Simulation summary

formula; symmetry; system; functional; remark; result; experiment
NiCu5; C2/m; -; PBEsol; -; D(E) averaged from about 0.2 eV below to about 0.2 eV above EF 0.415 states/eV per atom; -
S3SeSn2; Pmc2_1; -; revTPSS; -; computed minimum direct band gap 0.923 eV; -
(11-20)-oriented MgO2Zn surface; P3m1; film thickness 9.8 Å; PBEsol; -; surface formation energy 1.23 J m⁻²; -
Ge4Si3Sn; P-43m; -; HSE06; -; computed energy band gap 0.77 eV; -
Li2O; Fm-3m; (111) surface, 13.4 Å film; HSE06@PBE; -; E_vac − E_CBM 0.90 eV; -
(001)-oriented nickel monosilicide surface; Pmmn; film thickness 14.0 Å; PET-OMAD-S (machine-learned potential); -; surface formation energy 1.93 J m⁻²; -
CNb2Si4Ta3; Imm2; -; PBEsol; -; atomic volume 15.3 Å^3/atom; -
dipotassium pentafluoroaluminate; P4/mmm; -; PBE+D3(BJ); -; enthalpy of formation -3.27 eV atom⁻¹; -
(11-20)-oriented manganese bismuthide surface; P6_3/mmc; film thickness 4.1 Å; LDA; -; magnetization M 1.49 μ_B/atom; -
(110)-oriented L21 Cu2InSc surface; -; film thickness 6.7 Å; PBE; -; work function Φ 4.07 eV; -
In2Ga2AlAs5; Cm; Zn substituting for In (site 1 of 2), 1 in 6; PBEsol; -; "cell parameter a 7.092 Å; unit cell dimension b 4.100 Å; lattice constant c 16.93 Å; mean distance between the dopant and its 4 nearest neighbours 2.418 Å; volume change per atom -2.055 %"; -
AlIn2N4Y; P3m1; Va_In[0] defect (site 2 of 2), (0001) biaxial strain ε = +1.5% (indexed on the ordered crystal's axes), 32 atoms per cell, elemental reference states; PET-OMat-S (machine-learned potential); -; energy of formation 5.81 eV; -
Hf2S5Se3Zr2; Cm; 2D sheet, 2-layer; PBE+D3(BJ); -; E_vac − E_VBM 5.82 eV; -
HfS8V2Zr; P1; -; MACE-MPA-0 (machine-learned potential); -; "Voigt–Reuss–Hill shear modulus 30.96 GPa; Young's modulus (Voigt–Reuss–Hill average) 83.18 GPa; ω_max(Γ) of the simulation cell 326.5 cm⁻¹; HfVS4–ZrVS4 mixing energy (Pc endmembers as reference) 0.252 meV/atom; ν (Hill average) 0.343; aggregate compressional wave velocity VP 5.197 km/s"; -
C3Mo2W; P-6m2; N_i[0] defect, vs. pure elements, 24 atoms/cell; LDA; doubtful: it includes the strain energy of another functional's geometry; energy of formation 2.41 eV; -
gallium monophosphide; -; Sb_P defect, site fraction 1/16; PET-MAD-S 1.6 (machine-learned potential); -; substitutional energy 1.06 eV; -
TiVWN3; Amm2; (010) surface, 7.1 Å film; PET-MAD-S 1.6 (machine-learned potential); -; surface formation energy 3.13 J m⁻²; -
(010)-oriented TaZr surface; Cmmm; film thickness 14.3 Å; PBE; -; total DOS at the Fermi energy 1.524 states/eV per atom; -
MgCu2-type Fe2Zr; -; Zr_Fe[0] defect, Zr-rich limit, 24-atom supercell; PBE; doubtful: it includes the strain energy of another functional's geometry; energy of formation 1.46 eV; -
MoSSe; P-3m1; 2D sheet, 5-layer; SCAN; doubtful; E_vac − E_VBM 4.76 eV; -
hafnium(IV) selenide; P6_3/mmc; 2D sheet, 4-layer; LDA; -; E_vac − E_CBM 5.93 eV; -
FeCo2Pt; C2/m; (010) surface, 7.7 Å film; r2SCAN; -; magnetization M 1.75 μ_B/atom; -
Ag; R-3m; (0001) surface, 4.7 Å film; PBE; doubtful: it includes the strain energy of another functional's geometry; surface formation energy 0.68 J m⁻²; Ag (Fm-3m): mean surface energy = 1.14 J/m² (crystal-vapour)
NbVN2; P-6m2; (11-20) surface, 8.6 Å film; PBEsol; -; work function Φ 4.01 eV; -
GeSb2SeTe3; R3m; 2D sheet, 1L nanosheet; rVV10; doubtful; E_vac − E_VBM 4.81 eV; -
MgMnZn2Cl8; -; sheet; MACE-MPA-0 (machine-learned potential); -; "ω_max(Γ) of the simulation cell 293.9 cm⁻¹; mixing energy relative to isostructural MnZnCl4 and MgZnCl4 sheets 2.699 meV/atom"; -
N5Sc4Y; C2/m; C_N defect (next to 4 Sc and 2 Y), doped with 6.67% carbon; r2SCAN; doubtful; "net spin magnetization integrated over the cell 0.407 μB; highest spin magnetic moment among all atomic sites 0.179 μB"; -
L12 CuNi3; -; -; EAM (force field); -; "Voigt–Reuss–Hill shear modulus 74.68 GPa; Young's modulus (Voigt–Reuss–Hill average) 196.8 GPa; mixing enthalpy (reference states: Cu and Ni, both in space group Fm-3m) 21.25 meV/atom; ν (Hill average) 0.317; aggregate compressional wave velocity VP 5.633 km/s; transverse acoustic velocity vT in polycrystalline form 2.914 km/s"; -
AlB3N2P2; Cm; Va_B[0] defect (site 1 of 3), supercell of 32 atoms; PBE+D3(BJ); -; "net spin magnetization integrated over the cell 1 μB; highest spin magnetic moment among all atomic sites 0.132 μB"; -
MoPt; -; (100) film, about 11 Å thick ({0001} on the underlying hexagonal axes), with Re for the outermost Mo; SCAN; -; work function Φ 5.49 eV; -
RbCuTe; P4/nmm; (100) surface, 9.4 Å film; PBE; -; surface formation energy 0.13 J m⁻²; -
rock-salt InP; Fm-3m; (001) surface, 8.3 Å film; PBEsol; doubtful: it includes the strain energy of another functional's geometry; surface formation energy 0.54 J m⁻²; InP (F-43m): surface energy = 0.86 J/m² ((110) face, fracture surface energy)